1. thorium diboride (space group No. 191): GGA-PBEsol line resistivity at 8 nm linewidth and 300 K (square cross-section) 20.2 μΩ cm
2. niobium indium carbide MAX phase (space group No. 194): GGA-PBEsol line resistivity at 8 nm linewidth and 300 K (square cross-section) 30.1 μΩ cm
3. Li1 S4 Ta2 (space group No. 164): GGA-PBEsol line resistivity at 8 nm linewidth and 300 K (square cross-section) 61.0 μΩ cm
4. C1 Na1 S2 Zr2 (space group No. 164): GGA-PBEsol line resistivity at 8 nm linewidth and 300 K (square cross-section) 33.1 μΩ cm
5. Rb1 Sb2 Zn2 (space group No. 139): GGA-PBEsol line resistivity at 8 nm linewidth and 300 K (square cross-section) 34.3 μΩ cm
6. As1 Cu2 Ge1 Sr1 (space group No. 107): GGA-PBEsol line resistivity at 8 nm linewidth and 300 K (square cross-section) 35.7 μΩ cm
7. Zr2PbH (space group I4/mcm): GGA-PBEsol line resistivity at 8 nm linewidth and 300 K (square cross-section) 33.8 μΩ cm
8. Be2 Ge1 Li4 Si1 (space group No. 187): GGA-PBEsol line resistivity at 8 nm linewidth and 300 K (square cross-section) 45.6 μΩ cm